1. Hf3ZrSi4S4 in I4mm: DFT-PBE (remark: doubtful) shear modulus (Hill average) 84.93 GPa, Young's modulus (Hill average) 208.9 GPa, Poisson's ratio (Hill average) 0.230, longitudinal speed of sound in a polycrystal 5.834 km/s, transverse speed of sound in a polycrystal 3.455 km/s, elastic Debye temperature 444.3 K
2. AgInS2 in Pna21, (110) surface, 10.6 Å film: DFT-PBEsol ionization potential 5.9 eV